First-principles data

PET-OMat-S (machine-learned potential) predicts that NbRuO4 [Cmmm] (+2.4% biaxial strain in the (100) plane) has a volume of 12.0 Å^3/atom. DFT-PBEsol predicts that Pt6FeMn [P4/mmm] (-1.6% biaxial strain in the (100) plane) has a volume of 14.2 Å^3/atom.